DFT results

When [Ta(C₇H₄O₃)(OH)₃(H₂O)] dissolved in water (octahedral, singlet, ligand bound by 1 carboxyl O and 1 phenolic O; ligand, in any protonation state: salicylate) is calculated with B3LYP-D4/C-PCM with 12 explicit outer waters, the mean bond length from Ta to the ligand's phenolic O is 2.033 Å, the mean bond length from Ta to the ligand's carboxyl O is 2.039 Å, the mean bond length from Ta to hydroxide is 1.917 Å, the mean bond length from Ta to water is 2.241 Å, the number of hydrogen bonds donated to the outer waters is 5 and the number of hydrogen bonds accepted from the outer waters is 4.